Computed values

crystal & symmetry & functional & result \\
\hline
Ag5 Ba1 (11-20) surface & #191 & r2SCAN & E_vac − E_F 3.65 eV \\
As1 Sb3 Te6 & #11 & the study of doping limits (r2SCAN+rVV10, against HSE06's band edges) & lowest Fermi level attainable by p-type doping, referenced to the VBM -0.12 eV \\